DFT results

formula & symmetry & theory & result \\
\hline
Bi$_4$SiTe$_7$ & P$\bar{3}$m1 & HSE06 & computed bandgap 0.76 eV \\
HfMgN$_2$ & I4$_1$/amd & r2SCAN & rigidity modulus 158 GPa; E 377 GPa \\
CoGaNa$_2$O$_4$ & R$\bar{3}$m & HSE06 & computed bandgap 4.27 eV \\
AlMnY(011) surface & Imma & r2SCAN & surface energy γ 1.42 J m-2 \\